Calculated properties

DFT-r2SCAN gives CaPtSn (P-62m, no. 189) an imaginary part of the dielectric constant due to interband transitions at 0.5 eV of 67, an imaginary part of the dielectric constant due to interband transitions at 0.75 eV of 26, an imaginary part of the dielectric constant due to interband transitions at 1 eV of 28, an imaginary part of the dielectric constant due to interband transitions at 1.25 eV of 28, an imaginary part of the dielectric constant due to interband transitions at 1.5 eV of 17 and an imaginary part of the dielectric constant due to interband transitions at 2 eV of 17.